Calculated properties

Ni8Fe3Mn (space group Fmmm) by r2SCAN meta-GGA => mean atomic volume 11.1 Å³ per atom
BiInRbCsI6 (space group R3) by DFT (PBEsol) => mean atomic volume 46.9 Å³ per atom
AlB2-type gadolinium diboride by DFT (PBEsol) => mean atomic volume 12.0 Å³ per atom
Cs2TlRuF6 (space group Fm-3m) by DFT (PBEsol) => mean atomic volume 19.6 Å³ per atom
BeMgSi2As3P (space group P1) by PET-OMAD-S (machine-learned potential) => mean atomic volume 20.4 Å³ per atom
PtSn4S5Se5 (space group Cm) by rev-vdW-DF2 => mean atomic volume 23.9 Å³ per atom
Li2ZnCdAs2 (space group P-4m2) by DFT-LDA => mean atomic volume 17.8 Å³ per atom
In2Po5 (space group C2/m) by r2SCAN+D4 => mean atomic volume 37.8 Å³ per atom
Sn3BiLa2O6Br3 (space group Cm) by r2SCAN meta-GGA => mean atomic volume 19.9 Å³ per atom
ZrSc4Mg (space group P4/mmm) by PET-MAD-S 1.6 (machine-learned potential) => mean atomic volume 24.4 Å³ per atom
Sr6AsP2At3 (space group C2/m) by BEEF-vdW => mean atomic volume 37.7 Å³ per atom
vanadium(III) sulfide (space group R-3c) by r2SCAN meta-GGA => mean atomic volume 15.6 Å³ per atom
MoV2 (space group I4/mmm) by DFT (PBEsol) => mean atomic volume 13.6 Å³ per atom
Pt8CuAg (space group P4/m) by MACE-MPA-0 (machine-learned potential) => mean atomic volume 15.4 Å³ per atom
CdLi2Ag2Au4 (space group C2/m) by HSE06 hybrid DFT => mean atomic volume 17.2 Å³ per atom
Mo2VTiN4 (space group P2/m) by DFT (PBEsol) => mean atomic volume 9.4 Å³ per atom